Calculated properties

At the MACE-MPA-0 (machine-learned potential) level, Al<sub>2</sub>BaHfO<sub>6</sub> in I-42m shows a volume of 11.1 Å3/atom.

At the RPBE level, BaHf<sub>2</sub>O<sub>6</sub>Sr in P4/mmm (uniaxial strain ε = +2% along [110]) shows a volume of 15.0 Å3/atom.